According to DFT (LDA), PdPtHf<sub>6</sub> in Pm-3, #200 (remark: doubtful: it includes the strain energy of another functional's geometry) has a ΔE<sub>f</sub> of -0.43 eV per atom. According to revTPSS, PbAgLa<sub>2</sub> in Fm-3m, #225 (remark: doubtful: the average over energy may be far from the value at the Fermi level itself, and can even change the other way) has a DOS near E<sub>F</sub> (about ±0.4 eV) of 0.844 states/eV per atom. At the DFT-HSE06 level, Cs2Al2BiAsH2 in No. 156 (superlattice with a 2 + 2 repeat) shows a ΔE<sub>f</sub> of -0.40 eV per atom. According to DFT-r2SCAN, ordered BaMg<sub>0.75</sub>Cd<sub>0.25</sub> in Im-3m, #229 has a ΔE<sub>f</sub> of -0.12 eV per atom. At the SevenNet-l3i5 (machine-learned potential) level, Sn<sub>3</sub>Al<sub>2</sub>Sr<sub>2</sub> in C2/m, #12 shows a VRH shear modulus G of 12.90 GPa, an E<sub>VRH</sub> of 34.53 GPa, a maximum zone-centre phonon frequency ω<sub>max</sub> of the modelled cell of 233.9 cm-1, a VRH Poisson's ratio of 0.338, an aggregate compressional wave velocity V<sub>P</sub> of 3.271 km/s and an aggregate shear-wave velocity V<sub>S</sub> of 1.616 km/s. According to PET-OMAD-S (machine-learned potential), TaW3 in Immm has a ΔE<sub>f</sub> of -0.07 eV per atom. At the DFT-HSE06 level, Co2Ni2In2BiSb in Pm (1 + 1 superlattice) shows a DOS near E<sub>F</sub> (about ±0.4 eV) of 0.417 states/eV per atom. According to SOGGA, rock-salt indium phosphide has a bulk modulus K of 90 GPa. As measured, it has a bulk modulus of 130 GPa (NaCl, high-pressure phase, extrapolated to zero pressure, ADXD). According to DFT-PBEsol, Mg2ZnCdSSe3 in Cm (2 + 2 superlattice) has a hole effective mass (harmonic mean over directions) of 0.383 m_e. At the MACE-MPA-0+D3(BJ) (machine-learned potential) level, Ge<sub>2</sub>InGaBi<sub>2</sub>Se<sub>2</sub> in P3m1, #156 (1 + 1 superlattice) shows a ΔE<sub>f</sub> of -0.13 eV per atom. According to PET-MAD-S 1.6 (machine-learned potential), Pd<sub>3</sub>Se in Cmcm, #63 has a ΔE<sub>f</sub> of -0.20 eV per atom. According to DFT-PBEsol, CuFeSr<sub>2</sub>O<sub>4</sub> in C2/m, #12 (2 + 2 superlattice) (remark: not the ground state) has an average volume per atom of 14.8 Å3/atom.